First-principles data

1. amorphous In-Zn-O with In:Zn = 2:1, O atom (bonded to 4 In; 3.72 Å from the defect) at an O vacancy (charge +2; the missing O was bonded to 3 In and 1 Zn; nearest metals Zn at 2.0 Å, In at 2.4 Å, In at 2.5 Å, In at 2.6 Å and In at 3.3 Å): r²SCAN (remark: not checked against measurements; a learned potential made the glass; without the cell's charged background, about 0.2 eV higher per unit of positive charge; with the core hole its sign may differ) O 1s binding energy shift in the initial-state approximation, relative to the O mean in the pristine film 0.19 eV, O 1s binding energy shift without final-state effects, relative to the same atom in the absence of the defect 0.06 eV
2. amorphous In-Ga-O with In:Ga = 1:5, O atom (bonded to 1 In and 2 Ga; 3.84 Å from the defect) at interstitial H (charge -1; as a hydroxyl; nearest metals Ga at 2.4 Å, Ga at 2.7 Å, In at 2.7 Å, Ga at 2.8 Å and In at 3.2 Å): r²SCAN (remark: not checked against measurements; a learned potential made the glass; it may ionize in a larger cell; metals trap two of the electrons, and in HSE06 such forms are almost never as stable as charge +1; without the cell's charged background, about 0.2 eV higher per unit of positive charge; with the core hole its sign may differ) O 1s binding energy shift in the initial-state approximation, relative to the O mean in the pristine film -0.32 eV, O 1s binding energy shift without final-state effects, relative to the same atom in the absence of the defect 0.04 eV
3. amorphous In-Ga-Zn oxide (In:Ga:Zn = 2:1:3), O atom (bonded to 2 In and 1 Zn; 3.32 Å from the defect) at an O vacancy holding one H (charge +1; as H on metal; the missing O was bonded to 2 In and 2 Zn; nearest metals Zn at 2.0 Å, In at 2.1 Å, In at 2.4 Å, Zn at 2.5 Å and Zn at 3.5 Å): r²SCAN (remark: not checked against measurements; a learned potential made the glass; without the cell's charged background, about 0.2 eV higher per unit of positive charge; with the core hole its sign may differ) O 1s binding energy shift in the initial-state approximation, relative to the O mean in the pristine film -0.36 eV, O 1s binding energy shift without final-state effects, relative to the same atom in the absence of the defect 0.18 eV
4. amorphous In-Ga oxide (In:Ga = 2:1), O atom (bonded to 2 In and 1 Ga; 3.34 Å from the defect) at interstitial H (charge +1; as a hydroxyl; nearest metals Ga at 2.3 Å, In at 2.4 Å, Ga at 2.6 Å, In at 3.0 Å and In at 3.4 Å): r²SCAN (remark: not checked against measurements; a learned potential made the glass; without the cell's charged background, about 0.2 eV higher per unit of positive charge; with the core hole its sign may differ) O 1s binding energy shift in the initial-state approximation, relative to the O mean in the pristine film 0.07 eV, O 1s binding energy shift without final-state effects, relative to the same atom in the absence of the defect -0.06 eV
5. amorphous In-Ga oxide (In:Ga = 1:2), O atom (bonded to 3 Ga; 2.10 Å from the defect) at an O vacancy (charge 0; the missing O was bonded to 1 In and 2 Ga; nearest metals Ga at 1.6 Å, In at 1.7 Å, Ga at 1.9 Å, Ga at 3.0 Å and Ga at 3.4 Å): r²SCAN (remark: not checked against measurements; a learned potential made the glass; with the core hole its sign may differ) O 1s binding energy shift in the initial-state approximation, relative to the O mean in the pristine film -0.01 eV, O 1s binding energy shift without final-state effects, relative to the same atom in the absence of the defect 0.59 eV
6. amorphous Ga-Zn-O with Ga:Zn = 2:1, O atom (neighbours Ga at 1.83 Å (which has 5 O), Ga at 1.92 Å (4 O), Zn at 1.99 Å (5 O); 2.48 Å from the defect) at interstitial H (charge -1; as H on metal; nearest metals Ga at 1.7 Å, Ga at 1.8 Å, Zn at 2.7 Å, Zn at 3.0 Å and Ga at 3.1 Å): r²SCAN (remark: not checked against measurements; a learned potential made the glass; usually not the lowest form at this charge; without the cell's charged background, about 0.2 eV higher per unit of positive charge; with the core hole its sign may differ) O 1s binding energy shift in the initial-state approximation, relative to the O mean in the pristine film -0.68 eV, O 1s binding energy shift without final-state effects, relative to the same atom in the absence of the defect -1.10 eV
7. amorphous Ga-Zn-O with Ga:Zn = 1:1, O atom (neighbours Ga at 1.90 Å (which has 4 O), Ga at 1.93 Å (3 O), Zn at 2.06 Å (4 O), Zn at 2.20 Å (4 O); 2.77 Å from the defect) at an O vacancy holding one H (charge +1; as H on metal; the missing O was bonded to 2 Ga and 1 Zn; nearest metals Ga at 1.8 Å, Ga at 2.7 Å, Zn at 3.0 Å, Zn at 3.5 Å and Ga at 3.6 Å): r²SCAN (remark: not checked against measurements; a learned potential made the glass; without the cell's charged background, about 0.2 eV higher per unit of positive charge; with the core hole its sign may differ) O 1s binding energy shift in the initial-state approximation, relative to the O mean in the pristine film 1.03 eV, O 1s binding energy shift without final-state effects, relative to the same atom in the absence of the defect 0.66 eV
8. amorphous In-Zn-O with In:Zn = 5:1, O atom (bonded to 2 In and 2 Zn; to 3 In and 1 Zn without the defect; 2.76 Å from the defect) at an O vacancy holding two H (charge 0; as two H on metals; the missing O was bonded to 3 In; nearest metals In at 1.8 Å, In at 2.2 Å, In at 2.3 Å, In at 3.1 Å and In at 3.3 Å): r²SCAN (remark: not checked against measurements; a learned potential made the glass; includes a lasting rearrangement of the glass; with the core hole its sign may differ) O 1s binding energy shift in the initial-state approximation, relative to the O mean in the pristine film -0.23 eV, O 1s binding energy shift without final-state effects, relative to the same atom in the absence of the defect -0.12 eV
9. amorphous InGaZnO4 (cooled at 3 K/ps), O atom (bonded to 1 In, 2 Ga and 1 Zn; 3.28 Å from the defect) at an O vacancy with one H 2.2 Å away (charge -1; as H on metal; the missing O was bonded to 2 Ga and 1 Zn; the metals nearest to the vacant site are Ga at 1.6 Å, Ga at 1.6 Å, Zn at 2.1 Å, Ga at 3.2 Å and Zn at 3.4 Å): r²SCAN (remark: not checked against measurements; a learned potential made the glass; metals trap two of the electrons, and in HSE06 such forms are almost never as stable as charge +1; without the cell's charged background, about 0.2 eV higher per unit of positive charge; with the core hole its sign may differ) O 1s binding energy shift in the initial-state approximation, relative to the O mean in the pristine film -0.39 eV, O 1s binding energy shift without final-state effects, relative to the same atom in the absence of the defect -0.38 eV
10. amorphous In-Ga-Zn oxide (In:Ga:Zn = 3:2:1), O atom (bonded to 2 In and 1 Zn; 3.59 Å from the defect) at an O vacancy (charge 0; the missing O was bonded to 1 In, 2 Ga and 1 Zn; nearest metals In at 1.6 Å, Ga at 1.6 Å, Ga at 2.7 Å, Zn at 3.1 Å and Ga at 3.2 Å): r²SCAN (remark: not checked against measurements; a learned potential made the glass; the structure isn't a minimum in HSE06; with the core hole its sign may differ) O 1s binding energy shift in the initial-state approximation, relative to the O mean in the pristine film -0.17 eV, O 1s binding energy shift without final-state effects, relative to the same atom in the absence of the defect 0.04 eV
11. amorphous Ga2O3, O atom (bonded to 3 Ga; 3.76 Å from the defect) at an O vacancy holding one H (charge +1; as H on metal; the missing O was bonded to 3 Ga; nearest metals Ga at 1.8 Å, Ga at 2.2 Å, Ga at 2.3 Å, Ga at 3.1 Å and Ga at 3.6 Å): r²SCAN (remark: not checked against measurements; a learned potential made the glass; without the cell's charged background, about 0.2 eV higher per unit of positive charge; with the core hole its sign may differ) O 1s binding energy shift in the initial-state approximation, relative to the O mean in the pristine film 0.08 eV, O 1s binding energy shift without final-state effects, relative to the same atom in the absence of the defect 0.07 eV
12. amorphous In-Zn-O with In:Zn = 1:1, O atom (bonded to 3 In; 3.60 Å from the defect) at interstitial H (charge -1; as H on metal; nearest metals In at 1.8 Å, Zn at 2.6 Å, In at 3.1 Å, Zn at 3.1 Å and Zn at 3.1 Å): r²SCAN (remark: not checked against measurements; a learned potential made the glass; usually not the lowest form at this charge; without the cell's charged background, about 0.2 eV higher per unit of positive charge; with the core hole its sign may differ) O 1s binding energy shift in the initial-state approximation, relative to the O mean in the pristine film -0.23 eV, O 1s binding energy shift without final-state effects, relative to the same atom in the absence of the defect 0.00 eV
13. amorphous Ga-Zn-O with Ga:Zn = 1:5, O atom (bonded to 5 Zn; 2.42 Å from the defect) at an O vacancy holding one H (charge +1; as H on metal; the missing O was bonded to 4 Zn; nearest metals Zn at 1.9 Å, Zn at 2.0 Å, Zn at 2.0 Å, Zn at 2.4 Å and Zn at 3.1 Å): r²SCAN (remark: not checked against measurements; a learned potential made the glass; without the cell's charged background, about 0.2 eV higher per unit of positive charge; with the core hole its sign may differ) O 1s binding energy shift in the initial-state approximation, relative to the O mean in the pristine film -0.04 eV, O 1s binding energy shift without final-state effects, relative to the same atom in the absence of the defect 0.24 eV
14. amorphous In-Ga-Zn oxide (In:Ga:Zn = 1:4:1), O atom (bonded to 3 Ga; 2.57 Å from the defect) at an O vacancy holding two H (charge +2; as one H on metal and a hydroxyl; the missing O was bonded to 1 In, 1 Ga and 1 Zn; nearest metals Ga at 2.1 Å, Zn at 2.2 Å, In at 2.7 Å, Ga at 2.8 Å and Zn at 3.1 Å): r²SCAN (remark: not checked against measurements; a learned potential made the glass; without the cell's charged background, about 0.2 eV higher per unit of positive charge; with the core hole its sign may differ) O 1s binding energy shift in the initial-state approximation, relative to the O mean in the pristine film 0.23 eV, O 1s binding energy shift without final-state effects, relative to the same atom in the absence of the defect 0.27 eV
15. amorphous In-Ga-Zn oxide (In:Ga:Zn = 2:3:1), O atom (neighbours Ga at 1.84 Å (which has 4 O), Ga at 1.91 Å (5 O), In at 2.22 Å (5 O); 2.49 Å from the defect) at an O vacancy (charge 0; the missing O was bonded to 1 In and 2 Ga; nearest metals Ga at 1.5 Å, In at 1.9 Å, Ga at 2.4 Å, Ga at 3.3 Å and Ga at 3.7 Å): r²SCAN (remark: not checked against measurements; a learned potential made the glass; with the core hole its sign may differ) O 1s binding energy shift in the initial-state approximation, relative to the O mean in the pristine film -0.14 eV, O 1s binding energy shift without final-state effects, relative to the same atom in the absence of the defect 0.35 eV
16. amorphous Ga-Zn-O with Ga:Zn = 1:2, O atom (bonded to 2 Ga and 1 Zn; 2.80 Å from the defect) at interstitial H (charge -1; as H on metal; nearest metals Zn at 1.7 Å, Zn at 1.8 Å, Zn at 1.9 Å, Zn at 2.6 Å and Zn at 3.3 Å): r²SCAN (remark: not checked against measurements; a learned potential made the glass; usually not the lowest form at this charge; without the cell's charged background, about 0.2 eV higher per unit of positive charge; with the core hole its sign may differ) O 1s binding energy shift in the initial-state approximation, relative to the O mean in the pristine film 0.14 eV, O 1s binding energy shift without final-state effects, relative to the same atom in the absence of the defect 0.15 eV
17. amorphous In-Ga-O with In:Ga = 1:1, O atom (bonded to 1 In and 3 Ga; 3.84 Å from the defect) at an O vacancy (charge +2; the missing O was bonded to 4 In; nearest metals In at 2.1 Å, In at 2.2 Å, In at 2.2 Å, In at 2.2 Å and Ga at 3.4 Å): r²SCAN (remark: not checked against measurements; a learned potential made the glass; without the cell's charged background, about 0.2 eV higher per unit of positive charge; with the core hole its sign may differ) O 1s binding energy shift in the initial-state approximation, relative to the O mean in the pristine film 0.19 eV, O 1s binding energy shift without final-state effects, relative to the same atom in the absence of the defect -0.13 eV
18. amorphous In-Ga-Zn oxide (In:Ga:Zn = 1:2:1), O atom (bonded to 2 Ga and 1 Zn; 3.48 Å from the defect) at an O vacancy (charge +2; the missing O was bonded to 1 In, 1 Ga and 1 Zn; nearest metals Zn at 2.4 Å, Ga at 2.8 Å, In at 2.9 Å, Ga at 3.1 Å and Ga at 3.2 Å): r²SCAN (remark: not checked against measurements; a learned potential made the glass; without the cell's charged background, about 0.2 eV higher per unit of positive charge; with the core hole its sign may differ) O 1s binding energy shift in the initial-state approximation, relative to the O mean in the pristine film 0.55 eV, O 1s binding energy shift without final-state effects, relative to the same atom in the absence of the defect 0.40 eV